Calculated properties

According to ωB97M-V/SMD//B3LYP-D4, the first transition state in the aqueous cleavage of the Si-O bond of Si(OH)3-OHf(OH)3 (a cluster model of a silicate of Hf) by H3PO4 (3 further explicit waters, etchant at 1 mol/L, associative path; at this point: Si-O forms and H transfer) has a WBI(Si–O_leaving) of 0.63, a charge of the central Si in Knizia's intrinsic atomic orbital scheme of 1.86 e, an IAO partial charge of the leaving oxygen atom of -0.91 e and a forming-bond Si–O Wiberg index of 0.47.

According to r²SCAN+rVV10, wurtzite GaN co-doped with Zn (4.17% of cation sites) and Ge (4.17% of cation sites) (no applied stress, one SQS realization with cell contents Ga44Zn2Ge2N48) (remark: not checked against measurements) has a static relative permittivity ε_r normal to c at constant strain of 9.66 and a low-frequency dielectric constant for E ∥ c, clamped cell of 10.65.

At the harmonic transition-state theory on rev-vdW-DF2 level, CH2CHCH2(ads) → CH2CHCH(ads) + H(ads) on the Mo(110) surface (remark: this method missed its lab check on barriers) shows a log10(k_f/s⁻¹) at 200 °C of 9.2, a log10(k_f/s⁻¹) at 300 °C of 10.0, a log10(k_f/s⁻¹) at 400 °C of 10.6 and a log10 of the reverse rate constant in s⁻¹ at 300 °C, per site at unit coverages of 6.0.

According to r²SCAN+rVV10, a surface O atom (bonded to 2 Ru, and to Si of the adsorbate; 0.6 Å above the adsorbate-free surface's top heavy atom) beside intact adsorbed SiCl2 on Ru(0001)-p(2×2)-O (θ = 1/4, hcp sites) (areal coverage of 0.99 per square nanometer) (remark: a bond of the surface opens) has a smallest bond length d(O–Ru) of 2.14 Å, a longest O–Ru bond of 2.33 Å and an interatomic distance of the O-Si bond (substrate to adsorbate) of 1.65 Å.

According to r²SCAN with HSE06 band edges, Al on Hf's site in HfO2 (Pca21) (remark: the host's gap may be too narrow; the carriers probably lie mostly on the host's atoms; this method missed its lab check) has a (+/-) transition level above the valence band of 1.11 eV and a (+/-) transition level below the conduction band of 4.97 eV.

At the r²SCAN+rVV10 on rescaled rev-vdW-DF2 geometries level, a single Ru-for-Mo substitution 1.7 Å deep in the Si-terminated (10-11) slab of hexagonal MoSi2 (remark: the same calculation in rev-vdW-DF2 missed its lab check on pure metals) shows a substitution energy of Ru for Mo relative to bulk Ru and bulk Mo of -0.12 eV and an energy change on moving the impurity to this site from an equivalent site 4.6 Å below the surface of -0.26 eV.

According to rev-vdW-DF2, aluminum triiodide (AlI3) (P21/c) has a phonon cutoff frequency ν_max, excluding LO–TO splitting of 392 cm^-1, a zero-point energy of 0.023 eV atom⁻¹ and a phonon entropy at 298 K per mole of formula units of 201.0 J/(mol K).

At the LAK on r²SCAN geometries level, an O atom (neighbours Ga at 1.84 Å (which has 4 O), Zn at 1.95 Å (4 O), Zn at 1.95 Å (4 O), Zn at 2.41 Å (4 O); 2.58 Å from the defect) at an O vacancy holding one H (charge +1; as H on metal; the missing O was bonded to 1 In and 2 Zn; nearest metals Zn at 1.8 Å, Zn at 1.9 Å, In at 2.8 Å, Zn at 2.8 Å and Zn at 3.3 Å) in non-crystalline In–Ga–Zn oxide with [In]:[Ga]:[Zn] = 1:1:2 (remark: such values missed their lab check; a learned potential made the glass) shows a nuclear quadrupole coupling constant C_Q of ¹⁷O of 3.30 MHz and a quadrupolar asymmetry of 0.61.

According to DFT (PBEsol), In4Rb (I4/mmm) (cell and coordinates from the r²SCAN meta-GGA) has an areal ballistic conductance for transport normal to the (001) plane of 0.227 ×10¹⁵ S/m², an areal ballistic conductance for transport normal to the (100) plane of 0.420 ×10¹⁵ S/m², an areal ballistic conductance for transport normal to the (110) plane of 0.395 ×10¹⁵ S/m², an areal ballistic conductance for transport normal to the (101) plane of 0.406 ×10¹⁵ S/m² and an areal ballistic conductance for transport normal to the (111) plane of 0.389 ×10¹⁵ S/m².

At the CCSD(T)//PBE0-D3(BJ) level, the gas-phase reaction MoO2I2 + H2 → MoO2HI + HI (remark: not checked against measurements) shows a reaction enthalpy change, ΔH_rxn (298 K) of 128.3 kJ/mol.

At the ωB97M-V//ωB97X-D3(BJ) level, the gas-phase dissociative ionization e⁻ + TiMeCl3 → TiMeCl2⁺ + Cl + 2 e⁻ (remark: not checked against measurements) shows a thermochemical threshold E_th(0 K) of 12.43 eV.

According to r²SCAN + T-matrix and Boltzmann transport, Ti on Al's site in wurtzite AlN (P63mc) (charge +1, no free-carrier scattering, 1e20 defects/cm³, averaged over directions) (remark: this method missed its lab check on dopants that give free carriers) has a lattice thermal conductivity at 300 K with defect scattering from the mass difference only of 259 W m⁻¹ K⁻¹.

At the B3LYP-D4/C-PCM level, the first transition state in the aqueous cleavage of the Si-O bond of Si(OH)3-OSiH3 (a cluster model of SiO2) by H2SO4 (3 further explicit waters, etchant at 1 mol/L, its parts already together, associative path; at this point: Si-O forms and 2 H transfers) shows a Si–O_LG distance (LG: leaving group) of 1.796 Å, an imaginary frequency (absolute value) of 460 cm^-1, a bond-forming Si–O distance of 1.934 Å and a forming bond–leaving group bond angle of 176 °.

At the ωB97X-D3(BJ) level, the gas-phase oxidative addition WCp2 + H2 → WH2Cp2 shows an entropy change of the reaction at 298 K and 1 bar of -147.9 J/(mol K) and a zero-point energy correction to the reaction enthalpy of 24.6 kJ/mol.

At the r2SCAN meta-GGA level, a Mo atom occupying a Si lattice site (Mo_Si) in ordered Ge0.25Si0.75 (P-4m2) (ordered alloy, 1c site with 4 Si nearest neighbors at an average distance of 2.36 Å) (remark: the spin is unsure) shows a number of unpaired electrons in the 0 charge state of 2, a number of unpaired electrons in the -1 charge state of 1, an on-site magnetic moment of Mo in the 0 charge state, integrated over the PAW sphere of 1.61 μB and an on-site magnetic moment of Mo in the -1 charge state, integrated over the PAW sphere of 0.87 μB.

At the r²SCAN+rVV10 level, one Rh atom on free-standing monolayer 1H-MoS2 with Re in place of one Mo (remark: this method missed its lab check) shows a binding energy at the most stable site, relative to the free atom (positive = bound) of 4.06 eV, an E_TS (through-sheet penetration, free atom = 0) of 0.16 eV, a relative energy of the deepest site (zero: Rh atom in its bulk) of 1.73 eV, an energy relative to bulk Rh at the transition state for passing through of 5.95 eV, an energy change from an adatom on the pristine sheet to the most stable site of -1.07 eV and an energy difference between the penetration transition state and an adatom on the pristine sheet, positive if the transition state is higher of 3.15 eV.

At the ωB97M-V//PBE0-D3(BJ) level, the gas-phase reaction BF3(AsH3) → BF3 + AsH3 (remark: this method missed its lab check; a ligand is only loosely held) shows a bond-breaking enthalpy at 298 K of 7.3 kJ/mol, a reaction Gibbs free energy at 298 K and 1 bar of -23 kJ/mol, a reaction Gibbs free energy at 500 K and 1 bar of -47 kJ/mol and a reaction Gibbs free energy at 700 K and 1 bar of -71 kJ/mol.

At the rev-vdW-DF2 level, an antiparallel bilayer of H-MoTe2 in AbA BaB stacking (stacking listed bottom to top, anions in uppercase) (remark: not checked against measurements; sensitive to the choice of valence shells) shows a van der Waals gap (distance between facing atomic planes) of 3.402 Å.

According to ωB97X-D3(BJ), gaseous GeH2(OH)2⁺ (doublet, cation of: dihydroxygermane) has a vibrational zero-point energy of 1.180 eV, a lowest harmonic wavenumber ν̃_min of 309 cm^-1 and a largest harmonic wavenumber of 3740 cm^-1.

At the r²SCAN+rVV10 level, (diisopropylamino)silane adsorbed on a full inhibitor layer of aniline (bound by aniline → C6H6N* + ½ H2; 2.0 per nm²), less one molecule per cell, on bare tungsten(110) (1.48 nm² surface unit cell) (remark: not checked against measurements) shows an adsorption energy of the intact molecule, negative when bound of -3.73 eV.

According to r²SCAN + T-matrix and Boltzmann transport, Be on Zn's site in wurtzite ZnO (P63mc) (neutral, 1e20 defects/cm³, averaged over directions) (remark: this method missed its lab check) has a lattice thermal conductivity at 300 K with defect scattering from the mass difference only of 42.4 W m⁻¹ K⁻¹ and a κ_lat at 300 K with the defect modeled as a pure force-constant perturbation of 41.3 W m⁻¹ K⁻¹.

At the r2SCAN meta-GGA level, the vacancy–S complex (Vac_Si–S_O) in alpha-quartz silicon dioxide (charge -2, atom: Si with 4 O at 1.64 to 1.90 Å and 1 S at 2.13 Å, 1.8 Å from the defect) shows a ground-state partial charge on silicon from Bader analysis of 3.13 e and a shift in the QTAIM atomic charge of Si from its value in the defect-free crystal of -0.10 e.

According to LAK on r²SCAN geometries, an In atom (bonded to 5 O at 2.05 to 2.19 Å) in non-crystalline In–Ga–Zn oxide with [In]:[Ga]:[Zn] = 4:1:1 (pristine structure from quench run 3) (remark: such values missed their lab check, which had only other elements; a learned potential made the glass) has a QCC C_Q for In-115 of -183 MHz.

According to HSE06 on r²SCAN geometries, an O atom (bonded to 2 In and 1 Ga; 3.90 Å from the defect) at interstitial H (charge -1; as a hydroxyl; nearest metals Ga at 2.4 Å, In at 2.8 Å, In at 2.8 Å, Ga at 2.9 Å and Zn at 2.9 Å) in InGaZnO4 (amorphous, low density, 5.53 g/cm³) (remark: such values missed their lab check; a learned potential made the glass; it may ionize in a larger cell; metals trap two of the electrons, and in HSE06 such forms are almost never as stable as charge +1; includes a lasting rearrangement of the glass) has a nuclear quadrupole coupling constant C_Q of ¹⁷O of 5.49 MHz.